DFT results

crystal & symmetry & functional & remark & energy of mixing from Cu5Sn and Cu5In in the Cmmm structure [meV/atom] \\
\hline
Cu$_{10}$InSn & #12 & DFT-r2SCAN & doubtful & -2.014 \\